At the PBEsol level, a neutral S vacancy (site 2 of 3) in a sheet of Hf2PtS3Se3 (27-atom cell) shows an electron affinity of 5.39 eV.
According to LDA, the (100) surface of Ba4SbTe2Br (space group I4/mmm) (13.8 Å film) has an electron affinity of 2.87 eV.
According to HISS, the (110) facet of half-Heusler VRuSb (film thickness 8.4 Å) has an electron affinity of 4.00 eV.
According to r2SCAN, the (001) surface of ScGaO3 (space group C2/c) (10.6 Å film) has an electron affinity of 2.92 eV.
According to PBEsol, the (11-20) surface of TlCdInBr6 (space group P312) (7.0 Å film) has an electron affinity of 4.28 eV.
At the PBEsol level, a film, in (112̄0) orientation, of In₂Ga₂P₃As (around 10 Å in thickness, indices relative to the ordered structure's axes, outermost As exchanged for Sb) shows an electron affinity of 3.86 eV.
At the r2SCAN level, the (10-10) surface of Cd6SSe5 (space group P31m) (6.4 Å film) shows an electron affinity of 3.93 eV.
According to HSEsol, a film, in (100) orientation, of SrZnAsF (thickness ~8 Å, P replacing the outermost As atoms) has an electron affinity of 2.21 eV.
According to WC, the (11-20) surface of MgCN2 (space group P63/mmc) (6.5 Å film) has an electron affinity of 2.07 eV.
According to HSE03, the (100) facet of tetragonal VO₂ (vanadium oxide) (space group I4/m) (film thickness 15.0 Å) (remark: doubtful) has an electron affinity of 6.21 eV.
At the HSE06 level, the (110) facet of monoclinic Tl₂HgBr₄ (thallium mercury bromide) (space group C2/m) (film thickness 8.4 Å) shows an electron affinity of 3.06 eV.
Experiment gives TiO2 (anatase, I41/amd) an electron affinity of 3.9 eV. At the LDA level, the (101) facet of anatase (TiO₂) (film thickness 14.0 Å) shows an electron affinity of 5.35 eV.
According to SCAN+rVV10, the (010) facet of orthorhombic GaO (gallium oxide) (space group Immm) (film thickness 4.0 Å) has an electron affinity of 2.96 eV.
According to LDA, a freestanding sheet of monoclinic NbTeI₃ (space group P2/c) (2 monolayers) has an electron affinity of 4.71 eV.
According to HSE06, the (010) facet of orthorhombic In₃Ga₂PSb₄ (space group Imm2) (film thickness 8.8 Å) has an electron affinity of 4.17 eV.
At the BEEF-vdW level, a freestanding sheet of monoclinic RhPoBr (space group C2/m) (1 layer thick) shows an electron affinity of 4.32 eV.
According to r2SCAN+rVV10, a freestanding sheet of orthorhombic VOBr₂ (space group Immm) (3 monolayers) has an electron affinity of 6.43 eV.
At the rev-vdW-DF2 level, a freestanding sheet of rhombohedral GeSb₂Te₄ (space group R3m) (1 layer thick) (remark: doubtful) shows an electron affinity of 4.94 eV.
According to r2SCAN, the (110) facet of cubic K₂YO₆I (space group Fm3̄m) (film thickness 11.6 Å) has an electron affinity of 3.46 eV.
According to r2SCAN+D3(BJ), a freestanding sheet of monoclinic HfPt₂S₂Se₄ (space group C2/m) (1 layer thick) has an electron affinity of 4.61 eV.
According to r2SCAN, the (001) facet of scheelite-type LuPO₄ (film thickness 13.7 Å) has an electron affinity of 1.84 eV.
At the HSE12s level, the (001) facet of orthorhombic K₂Ag₂GeS₄ (space group Fddd) (film thickness 20.7 Å) shows an electron affinity of 2.49 eV.
According to HSE06, the (100) facet of α-Mg₂C₃ (film thickness 10.5 Å) has an electron affinity of 3.09 eV.
According to TASK, the (112̄0) facet of rhombohedral Pb₂Cd₂SnSe₅ (lead cadmium tin selenide) (space group R3̄m) (film thickness 8.4 Å) has an electron affinity of 2.99 eV.
At the r2SCAN+D3(BJ) level, a freestanding sheet of rhombohedral SrBi₂O₄ (strontium bismuth oxide) (space group R3̄m) (1 layer thick) shows an electron affinity of 1.40 eV.
According to optB86b-vdW, a freestanding sheet of rhombohedral Bi₂SSe₂ (space group R3m) (1 layer thick) (remark: doubtful) has an electron affinity of 5.46 eV.
At the PBEsol level, the (010) facet of monoclinic SrTlO₂Br (space group P2₁/m) (film thickness 8.7 Å) shows an electron affinity of 3.55 eV.
According to HISS+SOC, the (010) surface of SnPtO4 (space group Cmmm) (13.2 Å film) has an electron affinity of 6.38 eV.
According to LDA, a sheet of VPt2SSe5 (space group Cm) (1 layer) (remark: doubtful) has an electron affinity of 4.96 eV.
At the PBEsol level, the (010) surface of Sr2SiO4 (space group Fddd) (7.6 Å film) shows an electron affinity of 2.70 eV.
At the MS1 level, the (010) facet of monoclinic K₅H₃F₂ (space group C2/m) (film thickness 3.8 Å) shows an electron affinity of 0.52 eV.
At the HSE12s+SOC level, the (112̄0) facet of trigonal RbLiHgF₆ (rubidium lithium mercury fluoride) (space group P312) (film thickness 8.1 Å) shows an electron affinity of 8.48 eV.